First-principles data

Pr2NiPtO6 (P21/c, no. 14) by r2SCAN → formation energy from the elements -2.32 eV per atom
POCl3 (Pnma, no. 62) by r2SCAN+D4 → formation energy from the elements -1.25 eV per atom [experimental value: POCl3 (phase not stated): formation enthalpy -628.9 kJ/mol, or -1.3035 eV/atom (298 K)]
SmB3O6 (samarium metaborate) (C2, no. 5) by r2SCAN → formation energy from the elements -2.91 eV per atom
LiYZnAs2 (P3m1, no. 156) by r2SCAN+rVV10 → formation energy from the elements -1.07 eV per atom